Calculated properties

Calculations on ScTi4Ga5 in P4/mmm with PET-OMat-S (machine-learned potential) yield an incompressibility of 103 GPa.

Calculations on orthorhombic Mn4Sr2Si3Ge in #38 with HSE06 yield a DOS near E_F (about ±0.2 eV) of 0.378 states/eV per atom, a spin polarisation in the vicinity of the Fermi level of 5.00 % and a maximum local spin moment of 3.636 μ_B.

Calculations on tetragonal PtCo2V in #123 with PBEsol yield a formation energy per atom of -0.3 eV/atom.

With r2SCAN, we obtain for hexagonal Sn3BaO4 in #190 a direction-averaged hole mass m_h (harmonic mean) of 0.844 m_0, a Hill-averaged shear modulus G_H of 23.17 GPa, a VRH Young's modulus of 58.50 GPa, an elastic tensor component C11 of 53.59 GPa and an elastic tensor component C12 of 31.47 GPa.